DFT results

| formula | symmetry | system | theory | remark | result |
|---|---|---|---|---|---|
| α-quartz SiO2 | P3221, trigonal | Te at the O position (Te_{O}), net spin 1 μB at charge +3 and 2 μB at charge +2 | HSE06 | it has rearranged away from the named sites; an unsure charge correction; such values missed their lab check | energy released on relaxing charge state +3 from the equilibrium geometry of charge state +2 to its own 1.79 eV; Huang–Rhys factor in charge state +3, starting from the geometry of charge state +2 66; effective phonon energy ħΩ in charge state +3, along the +3/+2 configuration coordinate 23 meV; energy released on relaxing charge state +2 from the equilibrium geometry of charge state +3 to its own 2.34 eV; Huang–Rhys factor in charge state +2, starting from the geometry of charge state +3 150; effective phonon energy ħΩ in charge state +2, along the +3/+2 configuration coordinate 14 meV |
| InGaZnO4 | P2/m | interstitial O, with its cations ordered, net spin 0 μB at charge +2 and 1 μB at charge +1 | HISS | from an extrapolated curve; such values missed their lab check | energy released on relaxing charge state +2 from the equilibrium geometry of charge state +1 to its own 2.81 eV; energy released on relaxing charge state +1 from the equilibrium geometry of charge state +2 to its own 4.99 eV |